At the ωB97M-V//ωB97X-D3(BJ) level, gaseous In(SiCl3)Cl2 (name: dichloro(trichlorosilyl)indium) shows a change in the cation's energy on relaxing from the neutral's geometry of -0.79 eV and a change in the anion's energy on relaxing from the neutral's geometry of -1.33 eV.

At the r²SCAN level, Al migration by the interstitial mechanism in MoP (P-6m2) shows a Bader charge of Al (at the transition state) of 1.88 e, a magnetic moment of Al (at the transition state) of 0.0 μB, a relaxation volume (at the transition state) of 15.3 Å³, a shortest Al-P distance (at the transition state) of 2.26 Å and a shortest Al-Mo distance (at the transition state) of 2.38 Å.

At the r²SCAN+rVV10 level, wurtzite AlN with B on 12.5% of the cation sites and La on 12.5% of the cation sites (stress-free, one quasi-random Al36B6La6N48 cell) shows a volume per cation site of 22.41 Å³, a c/a ratio of 1.575 and a mean internal parameter u of 0.3797.

According to ωB97X-D3(BJ), gaseous AuBr3⁺ (doublet, rearranged, cation of: gold tribromide) has a zero-point energy of 0.058 eV.